## the gas-phase ion-pair formation e⁻ + Mo(CF3)F5 → MoF5⁻ + CF3⁺ + e⁻
PBE0-D3(BJ)//ωB97X-D3(BJ) results
remark: not checked against measurements
0 K thermochemical limit for the reaction: 6.71 eV

## the gas-phase dissociative ionization e⁻ + 1,3-C4H6 → C2H3⁺ + C2H3 + 2 e⁻, parent molecule: 1,3-butadiene
CCSD(T)//ωB97X-D3(BJ) results
0 K thermochemical limit for the reaction: 13.53 eV